[DFT-HSE06] Ga3AlN2Sb2 (P1), neutral N vacancy (site 2 of 4), 32-atom cell: N(E) within ~0.4 eV of E_F = 0.160 states/eV per atom